Computed values

PBEsol run on Cu3Au-type PdCu3, biaxially strained by -1.5% in the (001) plane finished: near-Fermi-level density of states (DOS, window half-width ≈ 0.2 eV) = 0.368 states/eV per atom, avg. Fermi velocity vF = 7.033 10⁵ m/s, strain energy = 3.304 meV/atom, average in-plane normal stress (+ tensile, − compressive) = -2.882 GPa
PBEsol run on orthorhombic Y-Zr-Pt compound YZrPt2 (Amm2, no. 38) finished: near-Fermi-level density of states (DOS, window half-width ≈ 0.2 eV) = 0.683 states/eV per atom, avg. Fermi velocity vF = 3.801 10⁵ m/s
PBEsol run on CoMo3 (Immm) (remark: not the ground state) finished: near-Fermi-level density of states (DOS, window half-width ≈ 0.2 eV) = 1.093 states/eV per atom, avg. Fermi velocity vF = 3.496 10⁵ m/s, DOS spin polarization near EF = -24.88 %, maximum atom-resolved spin moment = 1.011 μB, direction-averaged ωp = 5.669 eV, ⟨ρλ⟩ (orientational average) = 6.964 10⁻¹⁶ Ω m²
LDA run on orthorhombic iridium platinum germanide IrPtGe2 (Pmn21, no. 31), P = 9 GPa finished: near-Fermi-level density of states (DOS, window half-width ≈ 0.2 eV) = 0.147 states/eV per atom
r2SCAN run on rock-salt lanthanum monoselenide (Fm-3m, no. 225) finished: near-Fermi-level density of states (DOS, window half-width ≈ 0.2 eV) = 0.591 states/eV per atom, avg. Fermi velocity vF = 7.043 10⁵ m/s
LDA run on rhombohedral PbSiAs2 (R3m, no. 160) finished: near-Fermi-level density of states (DOS, window half-width ≈ 0.2 eV) = 0.459 states/eV per atom, avg. Fermi velocity vF = 6.524 10⁵ m/s
LDA run on rhombohedral GeBiSbTe4 (R3m, no. 160), ε_[1-100] = -0.8%, uniaxial (remark: doubtful) finished: near-Fermi-level density of states (DOS, window half-width ≈ 0.2 eV) = 0.234 states/eV per atom
r2SCAN run on monoclinic platinum nickel silicide PtNi3Si4 (Pm, no. 6) finished: near-Fermi-level density of states (DOS, window half-width ≈ 0.2 eV) = 0.279 states/eV per atom